## orthorhombic CsMg3CdAs3 (Pmm2, orthorhombic), neutral interstitial fluorine (F_i), 32-atom simulation cell
HSE06 results
computed widest gap near the Fermi level: 1.799 eV
computed gap between filled and empty levels: 0.000 eV

## monoclinic SbSe (C2/m, monoclinic), neutral native selenium interstitial (Se_i), 36-atom simulation cell
rev-vdW-DF2 results
density of states within about 0.4 eV of the Fermi level: 0.215 states/eV per atom

## AgIn5 (P4/mmm), Mg substituting for In (site 3 of 3), 1 in 20
r²SCAN+SOC results
density of states within about 0.4 eV of the Fermi level: 0.411 states/eV per atom

## orthorhombic Ti4Ag3Au5 (Imm2, orthorhombic)
OFR2 results
density of states within about 0.4 eV of the Fermi level: 0.436 states/eV per atom

## trigonal MgPb2S2Se (P3m1, trigonal)
WC results
mean electron effective mass: 0.26 m_e

## Nb2WSi3C6 (P3m1), neutral Si vacancy (site 1 of 3), 48-atom cell
HSEsol results
density of states within about 0.4 eV of the Fermi level: 0.236 states/eV per atom

## Ge6Si5C (Pm), Al substituting for Si (site 2 of 5), 1 in 10
PET-MAD-S 1.6 (machine-learned potential) results
substitution energy: 0.62 eV

## trigonal Hf2TaS4Se2 (P3m1, trigonal), neutral tantalum antisite on the hafnium site (Ta_Hf) (next to 6 S), supercell size: 36 atoms, reference: pure elements
rVV10 results
formation energy: 1.94 eV

## Ca2Ag, (10-10) thin film, approximately 7 Å thick, with La on the outermost Ca sites
SCAN+rVV10 results
density of states within about 0.2 eV of the Fermi level: 1.225 states/eV per atom

## tetragonal NdRu2Ge2 (I4/mmm, tetragonal)
MACE-MPA-0 (machine-learned potential) results
formation energy: -0.67 eV/atom

## Cs2SrZn2S4 (C2/m)
PBEsol results
elastic Debye temperature: 226.4 K

## tetragonal FePt2Ni (P4/mmm, tetragonal), vanadium substitutional on nickel, 1/8 substitution
r²SCAN results
remark: doubtful
substitution energy: -1.01 eV

## monoclinic RaBiO2I (C2/c, monoclinic), nitrogen substitutional on oxygen (N_O), 1/12 substitution
CAM-B3LYP results
remark: doubtful: the cell isn't fully relaxed
computed widest gap near the Fermi level: 4.974 eV
computed gap between filled and empty levels: 4.974 eV
net spin moment of the cell: 1 μB
largest spin moment on one atom: 0.787 μB

## CsCl-type RuAl, arsenic substitutional on ruthenium (As_Ru), 12.5% As doping
r²SCAN results
lattice constant a: 3.007 Å
mean distance from the doped site to its 8 nearest neighbours: 2.709 Å
change in volume per atom: 2.516 %

## monoclinic Ca4Sn2S3O5 (Pm, monoclinic)
r²SCAN results
mean electron effective mass: 0.35 m_e

## A15 Mo3Si (Pm-3n), Rh substituting for Si, 1 in 8
BEEF-vdW results
density of states within about 0.4 eV of the Fermi level: 0.544 states/eV per atom

## Gd2S3-type Sc2O3 (Pnma, orthorhombic), (100) slab, d_slab = 5.6 Å
PBEsol results
surface energy: 0.79 J/m2

## orthorhombic Ca2BN2Cl (Pnma, orthorhombic), (001) slab, d_slab = 13.4 Å
PET-OMat-S (machine-learned potential) results
surface energy: 1.51 J/m2

## Ta2PTe7I2 (P1), close pair
r²SCAN+D3(BJ) results
lattice constant a: 9.197 Å
lattice constant b: 9.251 Å
lattice constant c: 9.660 Å
shortest distance between the two P atoms: 2.164 Å

## tetragonal ReOCl4 (I4, tetragonal), neutral chlorine vacancy defect (v_Cl), supercell size: 30 atoms, reference: pure elements
optB86b-vdW results
remark: doubtful: it includes the strain energy of another functional's geometry
formation energy: 1.97 eV

## W4Se2STe5 (Cm)
optPBE-vdW results
remark: doubtful: it includes the strain energy of another functional's geometry
formation energy: -0.24 eV/atom

## monoclinic Cd5HgS3Se3 (Cm, monoclinic)
GLLB-SC results
hole mass (harmonic mean over directions): 0.308 m_e

## cubic LuF3 (Pm-3m, cubic), neutral lutetium vacancy defect (v_Lu), in the lutetium-rich limit, using a cell of 32 atoms
HSE06 results
formation energy: 21.07 eV

## Mg2MnNi3 (P63/mmc)
PBEsol results
density of states within about 0.4 eV of the Fermi level: 0.696 states/eV per atom
spin polarisation near the Fermi level: 14.28 %
shear modulus (Hill average): 67.60 GPa
Young's modulus (Hill average): 171.8 GPa
elastic constant C11: 227.9 GPa
elastic constant C12: 78.56 GPa

## tetragonal Hf2Pt2AlSb (I-42d, tetragonal), (110) slab, d_slab = 4.4 Å
HISS+SOC results
computed band gap: 0.00 eV

## tetragonal Pb8Te (I4/mmm, tetragonal), (001) slab, d_slab = 10.0 Å
HSE06 results
computed band gap: 0.00 eV

## Hf3ZnO (Cmcm), (110) surface, 9.6 Å film
PBEsol results
surface energy: 2.12 J/m2

## triclinic Hf2Zr6CN7 (P-1, triclinic)
HISS results
density of states within about 0.4 eV of the Fermi level: 0.253 states/eV per atom

## orthorhombic ScPtPdNi (Pmmm, orthorhombic), iron substitutional on palladium (Fe_Pd), 1/8 substitution
PBEsol results
substitution energy: 0.96 eV

## orthorhombic Hg3STe2 (Cmc21, orthorhombic), (010) slab, d_slab = 11.5 Å
r²SCAN results
computed smallest direct gap: 0.702 eV

## rhombohedral Co4Pd2Ni (R3m, rhombohedral)
PBEsol results
formation energy: 0.10 eV/atom

## orthorhombic CdTiO3 (Pmc21, orthorhombic)
r²SCAN results
computed widest gap near the Fermi level: 2.829 eV
computed gap between filled and empty levels: 2.829 eV
lab value: CdTiO3 (phase not stated): band gap 2.8 eV